We ran r2SCAN molecular dynamics on the recoil ejection of Cl from the surface of initially bare cubic TaN(100), then modified (added Cl: 10.4 per nm²) (Cl recoil perpendicular to and away from the surface, outermost site, 1 Cl–Ta surface bond, cell area 0.77 nm², 0 K) (remark: not checked against measurements; r2SCAN probably overstates the slab's magnetism) and found that its estimated final outward KE of ejected Cl following a recoil of 5.141 eV is 0.05 eV, its estimated final outward KE of ejected Cl following a recoil of 5.424 eV is 0.35 eV and its estimated final outward KE of ejected Cl following a recoil of 6.954 eV is 1.87 eV.